Calculated properties

Formula; Case; Functional; Remark; Change in the barrier to electrons at the gate electrode (positive when the effective work function goes up) [eV]
interstitial O in a heterostructure of monoclinic HfO2(001) between TiN(111) electrodes; 0.9 Å from the outermost atomic plane of the electrode at interface 1, 6.3×10¹³ cm⁻²; DFT-HSE06; "one site in one model; only its sign was checked against measurements"; 0.04